Computed values

rev-vdW-DF2//r2SCAN+rVV10 run on ZrCp(NMe2)3 adsorbed on Ge(100)-(2×1), with one Cl on each dimer atom, coverage 0.78 per nm², reacted: split into ZrC9H17N2Cl (with Cl from the surface, unbound) and C2H6N (on Ge), 1 Zr-N bond opened (remark: not checked against measurements; other products may be lower) finished: reactive adsorption energy from the gas (negative if exothermic) = -1.37 eV
r2SCAN+rVV10 run on AlMe3 adsorbed on Si0.5Ge0.5(100)-(2×1), with one H on each dimer atom, coverage 0.82 per nm², reacted: split into AlC2H6 (on Ge) and CH3 (on Si), 1 Al-C bond opened (remark: not checked against measurements; one random arrangement of the alloy; counts from the monomer, though the vapour can be largely dimers; other products may be lower) finished: reactive adsorption energy from the gas (negative if exothermic) = -0.95 eV
rev-vdW-DF2//r2SCAN+rVV10 run on SO2 on mono-H-terminated Si(100)-(2×1), both dimer atoms carrying one H each, coverage 0.85 per nm², reacted: 1 of its O on 1 Si, its S on 1 Si, inserted into a surface bond, and in the surface 1 Si-Si bond opened (remark: not checked against measurements; other products may be lower) finished: reactive adsorption energy from the gas (negative if exothermic) = -0.77 eV
ωB97M-V//r2SCAN+rVV10 run on H2O adsorbate on β-phase Si3N4(0001) with 6.0 Cl and 6.0 NH per nm², coverage 0.67 per nm², reacted: split into OH (on Si) and HCl (with Cl from the surface, unbound), 1 O-H bond opened (remark: not checked against measurements; other products may be lower) finished: reactive adsorption energy from the gas (negative if exothermic) = -0.47 eV
RPBE-D3//r2SCAN+rVV10 run on BCl3 adsorbed on amorphous SiO2 with 4.1 F per nm², coverage 0.69 per nm², reacted: split into BCl2 (on O) and Cl (on Si), 1 B-Cl bond opened (remark: not checked against measurements; one small patch, and a learned potential made the glass; the surface is metastable, as it has a lower form; other products may be lower) finished: reactive adsorption energy from the gas (negative if exothermic) = -1.22 eV
r2SCAN+rVV10 run on acetic acid adsorbed on aminated monoclinic HfO2(001), with 3.8 bridging NH2 and 3.8 bridging OH per nm², coverage 0.95 per nm², reacted: split into C2H3O2 (on Hf) and H (on N), 1 O-H bond opened (remark: not checked against measurements; the surface is metastable, as it has a lower form; other products may be lower) finished: reactive adsorption energy from the gas (negative if exothermic) = -1.85 eV
RPBE-D3//r2SCAN+rVV10 run on SiHCl3 on am-Al2O3 with a surface OH concentration of 7.2×10¹⁴ cm⁻², coverage 0.90 per nm², reacted: split into SiOH2Cl2 (with OH from the surface, unbound) and Cl (on Al), 1 Si-Cl bond opened (remark: not checked against measurements; one small patch, and a learned potential made the glass; the surface is metastable, as it has a lower form; other products may be lower) finished: reactive adsorption energy from the gas (negative if exothermic) = -1.24 eV
r2SCAN+rVV10 run on SiH2Cl2 adsorbed on bare Ta(110), coverage 0.81 per nm², reacted: split into SiH (on Ta), H (on Ta) and 2 × Cl (on Ta), 1 Si-H and 2 Si-Cl bonds opened (remark: this method missed its lab check) finished: reactive adsorption energy from the gas (negative if exothermic) = -6.51 eV
rev-vdW-DF2//r2SCAN+rVV10 run on InMe3 adsorbed on fluorinated bixbyite In2O3(111), with 10.1 F per nm², coverage 0.56 per nm², reacted: split into InC2H6 (on F and O) and CH3 (on O), 1 In-C bond opened (remark: not checked against measurements; electrons probably enter the slab's conduction band, so it's sensitive to the cell and method; one of several forms of this termination; other products may be lower) finished: reactive adsorption energy from the gas (negative if exothermic) = -2.63 eV
r2SCAN+rVV10 run on diethylzinc on clean Ru(0001), coverage 0.63 per nm², reacted: split into ZnC2H5 (on Ru) and C2H5 (on Ru), 1 Zn-C bond opened (remark: this method missed its lab check) finished: reactive adsorption energy from the gas (negative if exothermic) = -2.70 eV
rev-vdW-DF2 run on SiBr4 adsorbed on bare Co(0001), coverage 1.19 per nm², reacted: split into SiBr (on Co) and 3 × Br (on Co), 3 Br-Si bonds opened (remark: the same calculation in r2SCAN+rVV10 missed its lab check; other products may be lower) finished: reactive adsorption energy from the gas (negative if exothermic) = -4.28 eV
RPBE-D3//r2SCAN+rVV10 run on B2H6 on the unpassivated (111) face of bixbyite-phase Y2O3, coverage 0.52 per nm², reacted: split into BH4 (on Y) and BH2 (on O), 2 B-H bonds opened (remark: not checked against measurements; other products may be lower) finished: reactive adsorption energy from the gas (negative if exothermic) = -2.36 eV